Calculated properties

LiN₂Ti in R3̄m by DFT (r2SCAN) → average volume per atom 9.6 Å³ per atom
BaH₆IrRb in F4̄3m by DFT (r2SCAN) → average volume per atom 15.1 Å³ per atom
Li3AlP2 in I-42d, no spin by DFT (PBE) → average volume per atom 16.2 Å³ per atom
CsFeSe₂ in C2 by DFT (r2SCAN) → average volume per atom 31.1 Å³ per atom
BHoIr₃ in Pm3̄m by DFT (PBE) → average volume per atom 14.9 Å³ per atom
Cr₂NiS₄ in I4₁md by DFT (r2SCAN) → average volume per atom 17.1 Å³ per atom
CoCrLiO₄ in P4₁ by DFT (r2SCAN) → average volume per atom 9.3 Å³ per atom
F₆FeLiMn in P312 by r²SCAN+U → average volume per atom 11.3 Å³ per atom
B₂Be₂O₅ in Ima2 by DFT (r2SCAN) → average volume per atom 8.3 Å³ per atom
EuNaO₄P in I4̄ by DFT (r2SCAN) → average volume per atom 13.8 Å³ per atom
lithium barium phosphate in I4̄ by DFT (r2SCAN) → average volume per atom 14.4 Å³ per atom
Li2MoO2F in Cmc21 by r²SCAN+U → average volume per atom 9.7 Å³ per atom
B6S in R-3m by DFT (r2SCAN) → average volume per atom 8.9 Å³ per atom
Ca₃Mn₂S₇Tl₄ in P3m1 by DFT (r2SCAN) → average volume per atom 26.4 Å³ per atom
Na₄O₆Rb₂ in P6̄m2 by hybrid DFT (HSE06) → average volume per atom 15.5 Å³ per atom
CdNa₂Se₂ in C2/m by hybrid DFT (HSE06) → average volume per atom 26.6 Å³ per atom